DFT results

formula	symmetry	method	density of states within about 0.2 eV of the Fermi level [states/eV per atom]	spin polarisation near the Fermi level [%]	largest spin moment on one atom [μB]	measured
B20 manganese silicide	P213, No. 198	EV93	0.520	-68.05	1.071	ordered moment 0.4 μB (B20, for Mn, approximate, helical ordered state)